First-principles data

- non-crystalline InGaZnO4, O atom (bonded to 2 In, 1 Ga and 1 Zn; 2.91 Å from the defect) at an O vacancy (charge 0; the missing O was bonded to 1 In and 3 Zn; nearest metals Zn at 1.7 Å, Zn at 1.9 Å, In at 2.0 Å, Zn at 2.5 Å and Ga at 3.5 Å): DFT (r2SCAN) (remark: such values missed their lab check; a learned potential made the glass; it may ionize in a larger cell) ¹⁷O quadrupolar coupling constant C_Q -3.54 MHz, electric field gradient asymmetry parameter 0.80